Computed values

With r²SCAN+rVV10, we obtain for C3H6O2 (P21/c) an average electron effective mass of 2.50 m_0.
With r²SCAN+rVV10, we obtain for Cs2CuCdBr6 (I4/mmm) an average electron effective mass of 3.00 m_0.
Calculations on Ca4SbPO (I4mm) with r2SCAN meta-GGA yield an average electron effective mass of 0.31 m_0.
With r²SCAN+rVV10, we obtain for C5H7N3O3 (P2_1/c) an average electron effective mass of 8.80 m_0.
With r²SCAN+rVV10, we obtain for PbZnBr4 (I41/amd) an average electron effective mass of 0.66 m_0.
With r²SCAN+rVV10, we obtain for TaOBrCl2 (C2/m) an average electron effective mass of 2.00 m_0.
Calculations on C10H8N2O4 (P2_1) with r²SCAN+rVV10 yield an average electron effective mass of 12.00 m_0.
With r²SCAN+rVV10, we obtain for Sr2ScBi2 (Ibam) an average electron effective mass of 0.36 m_0.
Calculations on In2NpBr4F2 (C2/m) with r²SCAN+rVV10 yield an average electron effective mass of 16.00 m_0.
With r2SCAN meta-GGA, we obtain for Sr2TiO(PO4)2 (Cc) an average electron effective mass of 3.60 m_0.
With r2SCAN meta-GGA, we obtain for MgH2 (Pbca) an average electron effective mass of 0.62 m_0.
With r²SCAN+U, we obtain for Ba2YWO6 (R-3m) an average electron effective mass of 0.95 m_0.
Calculations on high-pressure spodumene (LiAlSi2O6) with r2SCAN meta-GGA yield an average electron effective mass of 0.48 m_0.
With r²SCAN+rVV10, we obtain for In3SiF7 (Cm) an average electron effective mass of 0.85 m_0.
With r²SCAN+rVV10, we obtain for TlSrSbI6 (P312) an average electron effective mass of 0.68 m_0.
With r2SCAN meta-GGA, we obtain for CsGaTiO4 (Cm) an average electron effective mass of 23.00 m_0.
Calculations on La2FeGaO6 (P21/c) with r²SCAN+U yield an average electron effective mass of 11.00 m_0.
With r²SCAN+rVV10, we obtain for Rb4I3Cl (Cmmm) an average electron effective mass of 0.37 m_0.
Calculations on iodosyl sulfate (C2/c) with r²SCAN+rVV10 yield an average electron effective mass of 0.81 m_0.
With r²SCAN+U, we obtain for Ba2FeOsO6 (R-3m) an average electron effective mass of 3.20 m_0.
With r2SCAN meta-GGA, we obtain for Ag3BiS3 (R3c) an average electron effective mass of 0.47 m_0.
Calculations on RbGeSbO5 (Pna2_1) with r2SCAN meta-GGA yield an average electron effective mass of 0.39 m_0.
With r2SCAN meta-GGA, we obtain for Li2Mg3PuO6 (C2/m) an average electron effective mass of 13.00 m_0.
With r²SCAN+rVV10, we obtain for ordered InAs0.25P0.75 (P-43m) an average electron effective mass of 0.07 m_0.